First-principles data

Crystal  Space group  Functional  Compression modulus [GPa]
HgFe2O4  Fd-3m  r2SCAN+U+rVV10  170
MgNi3  Pm-3m  r2SCAN+rVV10  156
LuRhSn  P-62m  DFT (r2SCAN)  123
scheelite-type LuAsO4  -  DFT (r2SCAN)  170
LiBa2Zn16  R3m  r2SCAN+rVV10  64
NdTe5  Pnma  r2SCAN+D4  26
Ta4Fe4Si7  I4/mmm  r2SCAN+rVV10  211
BeIn2Se4  I-42m  DFT (r2SCAN)  41
Pt2TiSi  P63/mmc  DFT (r2SCAN)  218
SrV2O5  Pmmn  r2SCAN+U  71
HfTaC2  R-3m  r2SCAN+rVV10  298
Ba8AuBi5  I-4  r2SCAN+rVV10  27
NdRuAsO  P4/nmm  DFT (r2SCAN)  109
Sc2ZrN2  Immm  DFT (r2SCAN)  163
211 MAX phase Hf2AlC  -  DFT (r2SCAN)  145
Cu2CdSiSe3S  Pmn21  DFT (r2SCAN)  69